Calculated properties

Y3AlO6 (Cmc2_1, No. 36) was studied in r²SCAN, where its incompressibility equals 152 GPa. Within HSEsol, LiGaSi2Se6 (Cc, No. 9) is found to have a calculated Eg (direct) of 3.07 eV, a calculated SOC-corrected band gap of 3.01 eV, a density of 4.02 g/cc and a decomposition energy ΔEd (compound minus competing phases) of 11 meV per atom. Within r²SCAN, a Lu5In3(10-11) slab (P6_3/mcm, No. 193) is found to have a γ_surf of 1.23 J/m^2. Within r²SCAN, ordered Zr0.75Ti0.25N (R-3m, No. 166) is found to have a density of 6.86 g/cc, a decomposition energy ΔEd (compound minus competing phases) of 48 meV per atom, an atomisation energy per atom of 7.01 eV atom⁻¹ and a DOS(EF) of 0.34 per eV per atom. hexagonal Co2Ge (P63/mmc) (double counting: fixed, kelvin: 600, wavelength: 633) was studied in r2SCAN+DMFT at 600 K with a fixed double counting, paramagnetic, from the conductivity under 0.5 eV, where its ħω_p (DMFT, σ(ω) integrated from 0 to 0.5 eV) equals 4.15 eV. Within r2SCAN+rVV10, Hg3BeTe4 (P-43m) is found to have a volume of 31.3 Å^3/atom. Within anisotropic Eliashberg theory in PBEsol, ScTi4N5 (Immm) is found to have a superconducting transition temperature from anisotropic Eliashberg theory of 6.1 K. Within strained cells' levels (r2SCAN, without spin-orbit coupling), CuAlSeS (I2_12_12_1, No. 24) is found to have a hole deformation potential of 0.6 eV. Ag2ZnSiO4 (Pc, No. 7) was studied in r²SCAN, where its optical dielectric constant calculated with r2SCAN equals 4.02. Within r²SCAN, AgTe2 (Pa-3, No. 205) is found to have a density of 6.98 g/cc, a decomposition energy ΔEd (compound minus competing phases) of 13 meV per atom, an atomisation energy per atom of 2.50 eV atom⁻¹ and a DOS(EF) of 0.59 per eV per atom. Within r²SCAN, Cu2CdGeSe2S2 (Pmn2_1, No. 31) is found to have a density of 5.18 g/cc, a decomposition energy ΔEd (compound minus competing phases) of 18 meV per atom and an atomisation energy per atom of 3.42 eV atom⁻¹. Within Boltzmann equation in r2SCAN, ilmenite-type potassium metaantimonate is found to have a fraction of the phonon thermal conductivity carried by interband tunneling at 300 K (r2SCAN BTE) of 3.29 %, a ratio of the largest to the smallest principal lattice thermal conductivity at 300 K in r2SCAN with van der Waals interactions of 2.98, a lattice thermal conductivity along the least conductive direction at 300 K (dispersion-corrected r2SCAN) of 2.73 W/(m·K), a r2SCAN+vdW average phonon linewidth-to-frequency ratio at 300 K of 1.64 % and a r2SCAN orientation-averaged lattice thermal conductivity κ_lat at T = 300 K (dispersion included for layered and chain crystals) of 6.33 W/(m·K). Within HSE, NaBi2FeO6 (R3, No. 146) (remark: without scattering by spins) is found to have a 300 K lattice thermal conductivity (LTC) along a from the Peierls–Boltzmann equation using HSE06 of 3.13 W/(m·K), a bb component of the lattice thermal conductivity tensor at 300 K (BTE with HSE06 force constants) of 3.13 W/(m·K), a BTE-predicted c-direction phonon thermal conductivity κph at 300 K in HSE06 of 2.68 W/(m·K), an average lattice thermal conductivity without isotope scattering at 300 K from the Boltzmann transport equation using HSE06 of 2.98 W/(m·K) and a HSE06 BTE lattice thermal conductivity κL in the best-conducting direction at 300 K of 3.13 W/(m·K). Within HSE, ZnGe(SO4)3 (R3c, No. 161) is found to have a calculated band gap of 4.94 eV. Ir2S3 (Pbcn) (wavelength: 940, thickness: 600, diameter: 5, bias: 1.2, gap: G0W0, bands: hse06) was studied in G0W0 from r2SCAN, with r2SCAN's spin-orbit correction, where its calculated band gap energy Eg of the photodiode material equals 1.50 eV. Fe4OF6 (C2/c) was studied in r2SCAN+U, where its net magnetic moment μ equals 0.00 μB per atom.